Computed values

Calculations on a P–F defect pair (P_N–Fᵢ) in hexagonal GaN (charge +1, Cs symmetry, atom: the defect's F, with 1 P and 1 Ga as neighbours) with r2SCAN meta-GGA yield an on-site force constant (stiffest axis, with all other atoms held) of 28.6 eV/Å², an on-site force constant (middle axis, with all other atoms held) of 7.24 eV/Å² and an on-site force constant (softest axis, with all other atoms held) of 4.90 eV/Å².

Calculations on vanadium replacing Si adjacent to H at an interstitial site in 4H-SiC (4H polytype, charge -1, nearly C3v symmetry, atom: the defect's H, with 1 V and 3 Si as neighbours) with r2SCAN meta-GGA yield an on-site force constant (stiffest axis, with all other atoms held) of 11.5 eV/Å², an on-site force constant (middle axis, with all other atoms held) of 5.47 eV/Å², an on-site force constant (softest axis, with all other atoms held) of 5.16 eV/Å² and a harmonic zero-point energy with H less that with D of 75 meV.

Calculations on a N–Zr defect pair (N_O–Zr_La) in A-type La₂O₃ (charge -2, at a 6-fold site of O, Cs symmetry, atom: the defect's N, with 1 Zr, 5 La and 4 O as neighbours) with r2SCAN meta-GGA yield an on-site force constant (stiffest axis, with all other atoms held) of 12.5 eV/Å², an on-site force constant (middle axis, with all other atoms held) of 6.21 eV/Å² and an on-site force constant (softest axis, with all other atoms held) of 5.24 eV/Å².

Calculations on a C–Cl defect pair (C_Al–Cl_O) in sapphire (Al₂O₃) (charge 0, C1 symmetry, atom: the defect's C, with 2 O, 1 Cl and 1 Al as neighbours) with r2SCAN meta-GGA yield an on-site force constant (stiffest axis, with all other atoms held) of 36.9 eV/Å², an on-site force constant (middle axis, with all other atoms held) of 28.2 eV/Å² and an on-site force constant (softest axis, with all other atoms held) of 16.2 eV/Å².